Calculated properties

According to MACE-MPA-0 (machine-learned potential), the TiGeSi(010) surface (C2/c, No. 15) (film thickness 4.2 Å) has a surface energy of 1.43 J/m2.
According to PET-OMAD-S (machine-learned potential), the LaPd$_2$Al$_2$(100) surface (P4/nmm, No. 129) (film thickness 4.4 Å) has a surface energy of 1.15 J/m2.
According to PET-MAD-S 1.6 (machine-learned potential), the B2 YCu(110) surface (film thickness 4.8 Å) has a surface energy of 1.02 J/m2.
At the GGA-PBE level, the TiMoC(11$\bar{2}$0) surface (P3m1, No. 156) (film thickness 4.5 Å) shows a surface energy of 2.91 J/m2.